DFT results

1. Ga2In2STe2Se (Pm, monoclinic): DFT (LDA) (remark: doubtful: it includes the strain energy of another functional's geometry) energy of mixing from In2Ga2SSe3 and In2Ga2STe3 in the Pm structure -2.184 meV/atom